Computed values

| Crystal | Symmetry | Case | Functional | Remark | Result |
|---|---|---|---|---|---|
| TiTaW4 | Cmmm | (100) facet, film thickness 8.9 Å | TM | doubtful | electronic DOS in a window of about ±0.2 eV centered on the Fermi energy 0.797 states/eV per atom |
| Nb2Fe3Co | R-3m | nickel substituting for iron, 1 of 12 replaced | PBEsol | - | a 4.694 Å; unit cell dimension c 11.72 Å; average of the 6 shortest interatomic distances from the doping site 2.379 Å; relative change in mean atomic volume 0.239 % |
| Y2GaTe | R-3m | - | PBEsol | without LO-TO splitting | ω_max(Γ) 201 cm⁻¹ |
| TlMnAsI6 | P312 | - | PBEsol | - | maximum site-projected spin moment 4.421 μ_B |
| HfRh6Si4 | P-6m2 | neutral rhodium on the silicon site (9-fold site), simulation box of 33 atoms | optB86b-vdW | - | electronic DOS in a window of about ±0.4 eV centered on the Fermi energy 0.635 states/eV per atom |
| ordered RuGe0.2Si0.8 | P4/mmm | - | HSE06 | - | calculated band gap 0.00 eV |
| ErMn2Si2 | I4/mmm | lanthanum substituting for erbium, 1 of 5 replaced | PBEsol | - | a 3.867 Å; unit cell dimension c 10.23 Å; average of the 16 shortest interatomic distances from the doping site 3.119 Å; relative change in mean atomic volume 2.084 % |
| zirconium monosulfide | P4/nmm | bromine substituting for sulfur, 1 of 16 replaced | r2SCAN | - | electronic DOS in a window of about ±0.4 eV centered on the Fermi energy 0.549 states/eV per atom |